DFT results

RPBE//r2SCAN+rVV10 run on clean Cu(111) surface, H2O adsorbed on a full inhibitor layer of 1,2,4-triazole (bound by triazole → C2H2N3* + ½ H2; 5.4 per nm²), 1.48 nm² supercell (remark: r2SCAN+rVV10 missed its lab check on layers' densities and losses; includes a rearrangement of the surface) finished: molecular adsorption energy (negative if bound) = 0.68 eV
rev-vdW-DF2//r2SCAN+rVV10 run on silicon (100)-(2×1) surface in which every dimer carries one NH2 group and one hydrogen atom (NH2 always on the same side of the row), MoO2Cl2 adsorbed on a full inhibitor layer of butanethiol (bound by BuSH + NH2* → C4H9S* + NH3; 3.4 per nm²), less one molecule per cell,, 1.18 nm² supercell (remark: not checked against measurements) finished: molecular adsorption energy (negative if bound) = -1.05 eV